First-principles data

At the r2SCAN+D3(BJ) level, C10H2I2O2S2 (No. 15) shows a mean distance from the I site to its first shell of neighbours of 2.070 Å. According to BLYP, Ca2VO4 (No. 55) (spins alternating (010) planes) has a largest spin moment on one atom of 0.987 μB. According to DFT-r2SCAN, Ba4Mg3Cu (No. 123) has a bulk modulus of 18 GPa. At the DFT (LDA) level, C4H12Br4FeAs (No. 216) (+3% shear strain between [001] and [110]) shows a magnetic moment of 0.2 μB per atom.